DFT results

With HISS, we obtain for N_O in low-density a-InGaZnO4 (5.53 g/cm³) (at an O site originally bonded to Ga at 1.87 Å, In at 2.11 Å, In at 2.24 Å, In at 2.42 Å) (remark: a learned potential made the glass; not checked against measurements, and a related check on crystals missed; a single hole may be bound too weakly; one site in one model) a transition level below conduction band (0/-1) of 1.40 eV and a transition level above valence band (0/-1) of 1.90 eV.